Simulation summary

Compound & Space group & System & Method & Magnetization M [Bohr magnetons per atom] \\
\hline
Sc3Ir2Co & P-3m1 & (10-10)-oriented surface, slab thickness = 7.7 Å & PBEsol & 0.00 \\
Fe2Pd5 & C2/c & (001)-oriented surface, slab thickness = 10.5 Å & HISS & 1.15 \\
Fe4PdNi5 & Pmmm & (110)-oriented surface, slab thickness = 4.1 Å & PBEsol & 1.56 \\
Co2Ag & P-3m1 & (10-10)-oriented surface, slab thickness = 4.5 Å & HISS & 1.41 \\